DFT results

Crystal	Symmetry	System	Functional	Remark	⁶⁹Ga principal hyperfine coupling constant (smallest in magnitude) [MHz]	Middle principal value of A(⁶⁹Ga) by magnitude [MHz]	⁶⁹Ga A-tensor eigenvalue of largest magnitude [MHz]
wurtzite GaN	P63mc	interstitial Fe, charge +2, spin 2, about Cs symmetry, nucleus: Ga with 4 N at 1.85 to 2.07 Å and 1 Fe at 2.40 Å, 2.4 Å from the atom with the most spin, mean of 2 alike	HSE	the isotropic part lacks core polarization	-18.1	-20.7	-21.2